DFT results

DFT (r2SCAN) run on C2 F2 Lu3 Tb1 in R3m, no. 160 finished: enthalpy of formation = -1.84 eV per atom
r²SCAN+rVV10 run on B1 H1 O2 in Cmc2₁, no. 36 finished: enthalpy of formation = -1.95 eV per atom [measured: B1 H1 O2 (phase not stated): formation enthalpy -794.25 kJ/mol (298.15 K)]
DFT (r2SCAN) run on B4 Co1 W3 in Pmm2, no. 25 finished: enthalpy of formation = -0.32 eV per atom
DFT (PBE) run on MoIrSi in Pnma finished: enthalpy of formation = -0.52 eV per atom
DFT (PBE) run on Al1 Ti2 Zr1 in Cmcm, no. 63 finished: enthalpy of formation = -0.26 eV per atom
DFT (r2SCAN) run on Li3 Sc1 Zn4 in I4̄2d, no. 122 finished: enthalpy of formation = -0.23 eV per atom
DFT (r2SCAN) run on Bi1 In1 in P4/nmm, no. 129 finished: enthalpy of formation = -0.03 eV per atom
DFT (PBE) run on LaFe2Si2 in I4/mmm finished: enthalpy of formation = -0.61 eV per atom
r²SCAN+D4 run on (C₄H₄N₂)(C₂I₂) in P1̄, no. 2 finished: enthalpy of formation = 0.31 eV per atom
DFT (PBE) run on LiAsSe2 in Cc finished: enthalpy of formation = -0.56 eV per atom
DFT (PBE) run on LaPtIn2 in Cmcm finished: enthalpy of formation = -0.76 eV per atom
DFT (r2SCAN) run on Ge1 Na2 O6 W1 in R3̄, no. 148 finished: enthalpy of formation = -2.13 eV per atom